A surface Si atom (bonded to 4 O, and to O of the adsorbate; 1.5 Å below the adsorbate-free surface's top heavy atom) beside intact adsorbed BuOH on dried a-SiO₂ slab with a free OH coverage of 1.4 nm⁻² and strained Si exposed at the surface (coverage 0.69 per nm²) was studied in r2SCAN ΔSCF on r2SCAN+rVV10 geometries (remark: its lab check passed, but had no case like this; one small patch, and a learned potential made the glass; the surface is metastable, as it has a lower form), where its EB(Si 2p3/2) (adsorbate-free surface E_vac = 0, calibrated to one experimental line) equals 109.51 eV, its Si 2p3/2 binding energy shift relative to the substrate peak equals 0.70 eV, its Si 2p3/2 CLS in the initial-state approximation, relative to the substrate peak equals 0.89 eV and its Si 2p3/2 XPS shift due to final-state effects, measured from the substrate's own peak equals -0.19 eV.